Calculations on the Cu-decorated Σ5 (310)[001] symmetric tilt grain boundary in bcc Mo (substituting for Mo, 1.27 solute atoms per nm²) with r²SCAN yield a shortest copper-molybdenum distance of 2.54 Å, a Cu solute Bader net charge of -0.47 e and a segregation-induced normal expansion of the grain boundary, relative to the undecorated boundary of -0.04 Å.